DFT results

- Ti2Pt3 in Cmcm, (001) surface, 4.6 Å film: r²SCAN+SOC (remark: doubtful: it includes the strain energy of another functional's geometry) surface energy per unit area 1.64 J m⁻²
- IrRu3(11-20) slab in P-6m2, 6.7 Å thin film: GGA-PBEsol surface energy per unit area 3.81 J m⁻²
- NiRh8(110) slab in I4/mmm, 16.9 Å thin film: r²SCAN+rVV10 surface energy per unit area 2.98 J m⁻²
- InBi (indium monobismuthide) in Pmmn, (010) slab, 16.9 Å thin film: HSE (remark: doubtful: it includes the strain energy of another functional's geometry) surface energy per unit area 0.33 J m⁻²
- CaAuBiSe3 in P21/m, (100) surface, 15.1 Å film: PBEsol+D3 (remark: doubtful: it includes the strain energy of another functional's geometry) surface energy per unit area 0.78 J m⁻²
- ZnNi2Y(001) slab in Pmma, 19.6 Å thin film: PET-OMat-S (machine-learned potential) surface energy per unit area 0.79 J m⁻²
- Hg2MgSeTe2(010) slab in Cm, 6.8 Å thin film: r²SCAN surface energy per unit area 0.25 J m⁻²
- ordered Ta0.5Nb0.5W0.5Mo1.5(001) slab in P21/m, 8.5 Å thin film: vdW-DF2 (remark: doubtful: it includes the strain energy of another functional's geometry) surface energy per unit area 2.75 J m⁻²
- Al3GaLa(100) slab in I4mm, 4.3 Å thin film: BEEF-vdW (remark: doubtful: it includes the strain energy of another functional's geometry) surface energy per unit area 1.04 J m⁻²
- CrAgSrTe3(010) slab in P21/m, 8.4 Å thin film: PET-OMat-S (machine-learned potential) surface energy per unit area 0.41 J m⁻²
- CoMn5(100) slab in Cmmm, 5.2 Å thin film: GGA-PBEsol (remark: doubtful) surface energy per unit area 3.35 J m⁻²
- CrLiRb2Br6(10-10) slab in P-3m1, 6.3 Å thin film: PET-OMat-S+D3(BJ) (machine-learned potential) surface energy per unit area 0.18 J m⁻²